Simulation summary

Cs2LiSbI4Br2 (space group Pm, no. 6) / DFT-PBEsol (remark: doubtful: it includes the strain energy of another functional's geometry) / energy of mixing from Cs2LiSbBr6 and Cs2LiSbI6 in the Amm2 structure 4.292 meV/atom